DFT results

Calculations on Mn substituting for Si in Cu2CdSiS4 [Pmn21] (1 in 4) with r2SCAN+rVV10 yield a total spin magnetic moment of the cell of 3 Bohr magnetons and a max. atomic spin moment ms of 3.635 Bohr magnetons.